{"compound": "Cu2Sn", "space_group": "Fd-3m", "method": "DFT (LDA)", "theoretical E_gap [eV]": 0.00}
{"compound": "NiCuAl₂", "space_group": "R3m, No. 160", "method": "PET-OMat-S (machine-learned potential)", "cell volume per atom [A^3/atom]": 13.0}
{"compound": "MgBe2N2", "space_group": "P-3m1", "method": "DFT (LDA)", "theoretical smallest direct gap [eV]": 5.496}
{"compound": "Pb₅Si₂C", "space_group": "Cmm2, No. 35", "method": "HSEsol", "cell volume per atom [A^3/atom]": 25.8}
{"compound": "ZrMoN2", "space_group": "P-6", "method": "DFT (LDA)", "remark": "doubtful: it includes the strain energy of another functional's geometry", "enthalpy of formation [eV per atom]": -1.41}
{"compound": "Nb", "space_group": "Fddd, No. 70", "system": "at 9 gigapascals", "method": "MEAM (force field)", "remark": "doubtful: it relaxed to a cell whose proportions differ from the given one's by over 8%", "lowest zone-centre optic mode frequency (negative when imaginary) [cm-1]": 80.36}
{"compound": "NaCuS", "space_group": "P6₃/mmc, No. 194", "method": "PET-OMAD-S (machine-learned potential)", "remark": "without LO-TO splitting", "highest phonon wavenumber at q = 0 (without LO–TO splitting) [cm-1]": 279}
{"compound": "MgHf₂Rh", "space_group": "P4mm, No. 99", "system": "at 6 gigapascals", "method": "hybrid DFT (HSE06)", "cell volume per atom [A^3/atom]": 18.2}